Calculated properties

Compound  Case  Theory  Remark  Absolute IR intensity A per cell (E-field perpendicular to the surface) [km/mol]
otherwise H-terminated Si(110)  band of the bend of SiH bonded to three Si (4 modes per cell) at the reacting site before the step Cl* + H* → HCl(g) (at two bonded surface atoms (Si-Cl and Ge-H)), simulation cell of 1.3 nm²  rev-vdW-DF2  not checked against measurements  1.7